First-principles data

| formula | theory | remark | length of the breaking Al-Cl bond in the transition state [Å] | TS imaginary mode frequency with a frozen slab (absolute value) [1/cm] | net Bader charge of the adsorbate at the transition state [e] | ZPE correction to Ea,fwd [eV] |
|---|---|---|---|---|---|---|
| the reaction AlCl2I* → AlClI* + Cl* on Al/Cu-terminated η2-CuAl(001) (axes b < c < a) | rev-vdW-DF2 | the saddle is mainly another motion than the bond's breaking | 4.00 | 12 | -0.86 | -0.02 |